Computed values

formula  symmetry  case  theory  remark  result
(120) Zn5Te4Se surface  No. 82  -  r2SCAN+rVV10  -  ionization potential (IP) 5.48 eV
Ta4GeB  P4/mcc  -  r2SCAN  -  net spin moment 0.00 μB per atom
BaAg2Zn3  Cmcm  -  r2SCAN  -  rigidity modulus 17 GPa; Young's modulus 46 GPa
Ca4NCl5  No. 12  -  HSE06  -  computed min. direct gap 3.88 eV
(100) HgSnAs2 surface  No. 122  -  r2SCAN  on (100), C next to Hg, H to Sn  r²SCAN barrier height ΔE‡ for dissociating adsorbed CH4 2.19 eV; E_a(CH4(g) dissociative adsorption, r2SCAN) 2.078 eV; E_TS for CH4 dissociation in r2SCAN 2.08 eV
(101) SmRhBi surface  No. 62  -  r2SCAN+rVV10  -  specific surface energy 1.20 J m-2
Ag2ZrTeO6  No. 148  -  an optimally tuned hybrid (PBE-based, with a spin-orbit correction)  -  excess of the minimum direct energy gap over E_g as predicted by the optimally tuned hybrid 0.07 eV
(110) Mn4Fe2Ga3 surface  No. 139  -  r2SCAN  -  work function 4.27 eV
Ti2TaC2  No. 15  isolated Cu solute atom  r2SCAN  -  enthalpy of solution of Cu 2.62 eV; copper solution energy E_sol at saturation 2.74 eV; volume change per Cu solute atom 8.0 Å³; heat of solution at saturation minus that from the element 0.11 eV
(11-1) Mg2Si2As3P surface  No. 5  -  r2SCAN  -  specific surface energy 0.77 J m-2
(201) HfZr4TiSi4 surface  No. 83  -  r2SCAN  -  work function 4.09 eV
Ni16GaSn15O48  No. 146  -  r2SCAN+U  the magnetic order is undecided  net spin moment 0.39 μB per atom
(100) InAl2P3 surface  No. 44  -  r2SCAN  -  ionization potential (IP) 5.82 eV
Ag8AlAs7Se16  No. 2  -  r2SCANh  -  net spin moment 0.00 μB per atom
wurtzite MgTe  No. 186  interstitial He atom (He_i)  r2SCAN+rVV10  -  binding energy (BE) of one additional He atom -0.25 eV; ΔV on adding one He atom 4.4 Å³; change in total magnetization of the cell upon insertion of one He atom 0.00 μ_B
ScHf2N3  No. 164  interstitial S atom (S_i)  r2SCAN  with one N atom pushed out of its site, with the framework broken  binding energy (BE) of one additional S atom -5.47 eV